DFT (LDA) run on hexagonal LiZnSb (#186), ε_[010] = +2.4%, uniaxial finished: energy relative to the unstrained cell = 2.586 meV/atom, uniaxial stress, positive in tension = 1.914 GPa
DFT (LDA) run on cubic Hf3TiO8 (#215) finished: mean electron mass = 1.98 m_e
optB88-vdW run on tetragonal TaNbIr2 (#123) finished: volume = 16.0 Å³/atom
DFT-PBE run on CsRbCd2F6 (Fm-3m) finished: theoretical smallest direct gap = 3.191 eV
DFT-PBE run on tetragonal FePt2Ni (#123), pressurized to 4.5 GPa finished: theoretical band gap = 0.00 eV
DFT-PBE run on trigonal Ga2Al5BN8 (#156) finished: hole mass (harmonic mean over directions) = 0.728 m_e
HSE06@PBE run on monoclinic Al4P3As (#6), biaxially strained by -1.5% in the (100) plane finished: theoretical band gap = 1.98 eV
PBE+D3(BJ) run on alpha-HgS, biaxially strained by -3% in the (0001) plane finished: lattice constant c = 9.711 Å, density = 8.442 g/cm³, mean distance to the nearest neighbour = 2.421 Å, shortest distance from Hg to its first shell of neighbours = 2.421 Å, longest distance from Hg to its first shell of neighbours = 2.421 Å, strain normal to the (0001) plane = 2.108 %; vs experimental value: unstrained HgS (cinnabar, P3121): a = 4.14, c = 9.49 Å; unstrained HgS (red, hexagonal, P3121): density = 8.17 g/cm³ (298 K)
PET-OMAD-S (machine-learned potential) run on trigonal Pb2MgS2Se (#156) finished: shear modulus (Hill average) = 29.95 GPa, Young's modulus (Hill average) = 76.26 GPa, elastic constant C11 = 87.00 GPa, elastic constant C12 = 33.00 GPa, elastic constant C13 = 43.39 GPa, elastic constant C33 = 92.92 GPa
DFT-PBE run on trigonal CdZn3Te4 (#156), ε_[0001] = +1%, uniaxial finished: mean transverse strain = -0.231 %
GFN1-xTB (tight binding) run on orthorhombic SiGe (#45) finished: volume = 21.3 Å³/atom
PET-OMAD-S (machine-learned potential) run on rock salt ZrN (#225) finished: longitudinal speed of sound in a polycrystal = 7.513 km/s, transverse speed of sound in a polycrystal = 4.251 km/s, elastic Debye temperature = 618.7 K; vs experimental value: Debye temperature = 515 K (B1, calorimetric, computed per mole of metal atoms, not per mole of all atoms, low-temperature specific heat)
PBE0 run on hexagonal BeSc2P2S (#187), pressurized to 3 GPa finished: theoretical smallest direct gap = 2.549 eV
DFT-HSE06 run on tetragonal AlBa2NbO6 (#123) finished: theoretical smallest direct gap = 2.018 eV
LDA (VWN) run on trigonal HgMg2Se3 (#164) (remark: doubtful) finished: density of states within about 0.2 eV of the Fermi level = 0.099 states/eV per atom
vdW-DF run on Ni7Al2Ga2 (P-6m2), on the lattice of Ni7Al2Si2 finished: density of states within about 0.4 eV of the Fermi level = 0.574 states/eV per atom